Computed values

## *AlH2Cl → *AlH2 + *Cl over Ru(0001)
harmonic transition-state theory on RPBE//rev-vdW-DF2 results
remark: the saddle is mainly another motion than the bond's breaking
log10(kf/s⁻¹) at 200 °C: 2.5
log10(kf/s⁻¹) at 300 °C: 4.2
log10(kf/s⁻¹) at 400 °C: 5.4
log10 of the backward rate constant in site⁻¹ s⁻¹ at 300 °C and unit coverages: 10.0
reactive sticking coefficient at 300 °C (log10): 0.0

## *SiHCH3 → *SiCH3 + *H over Mo(110)
harmonic transition-state theory on RPBE//rev-vdW-DF2 results
remark: the saddle is mainly another motion than the bond's breaking
log10(kf/s⁻¹) at 200 °C: 9.9
log10(kf/s⁻¹) at 300 °C: 10.4
log10(kf/s⁻¹) at 400 °C: 10.7
log10 of the backward rate constant in site⁻¹ s⁻¹ at 300 °C and unit coverages: 7.2

## *CHC(C)OH → *CHC(C)O + *H over Ir(211)
harmonic transition-state theory on rev-vdW-DF2 results
remark: this method missed its lab check on barriers
log10(kf/s⁻¹) at 200 °C: 6.7
log10(kf/s⁻¹) at 300 °C: 7.8
log10(kf/s⁻¹) at 400 °C: 8.6
log10 of the backward rate constant in site⁻¹ s⁻¹ at 300 °C and unit coverages: 5.9

## SiH* + * → H* + Si* on Rh(111), with * a surface site
harmonic transition-state theory on rev-vdW-DF2 results
remark: this method missed its lab check on barriers; the saddle is mainly another motion than the bond's breaking
log10(kf/s⁻¹) at 200 °C: 7.4
log10(kf/s⁻¹) at 300 °C: 8.4
log10(kf/s⁻¹) at 400 °C: 9.1
log10 of the backward rate constant in site⁻¹ s⁻¹ at 300 °C and unit coverages: 6.8